KCuMnF6 (P-421m) was studied in PBE, where its density equals 3.28 g/cm³, its energy above competing phases equals 25 meV/atom, its cohesive energy equals 3.95 eV/atom and its states at Fermi level equals 0.18 per eV per atom. Within r²SCAN+rVV10, cubic Ra₂BiI (Fd3̄m) is found to have a density of 6.49 g/cm³, an energy above competing phases of -6 meV/atom and a cohesive energy of 3.31 eV/atom. Experiment gives CaO2 (I4/mmm) a density of 3.23 g/cm³. monoclinic CaO₂ (C2/c) was studied in r2SCAN, where its density equals 3.24 g/cm³, its energy above competing phases equals -5 meV/atom and its cohesive energy equals 4.75 eV/atom. Within r2SCAN, Rb2BiTaO6 (Fm-3m) is found to have a density of 7.82 g/cm³, an energy above competing phases of 50 meV/atom and a cohesive energy of 4.89 eV/atom. monoclinic EuTiO₃(OH) (C2/m) was studied in r2SCAN, where its density equals 5.18 g/cm³, its energy above competing phases equals 36 meV/atom and its cohesive energy equals 5.75 eV/atom. Within r2SCAN, orthorhombic CaCu₂O₃ (Cmmm) is found to have a density of 5.03 g/cm³, an energy above competing phases of 38 meV/atom and a cohesive energy of 4.63 eV/atom. Within r2SCAN, tetragonal RbFeF₃ (I4/mcm) is found to have a density of 4.56 g/cm³, an energy above competing phases of 6 meV/atom and a cohesive energy of 4.29 eV/atom. Within r²SCAN+rVV10, Cs2LiRuBr6 (P-3m1) is found to have a density of 4.69 g/cm³, an energy above competing phases of -11 meV/atom and a cohesive energy of 3.26 eV/atom.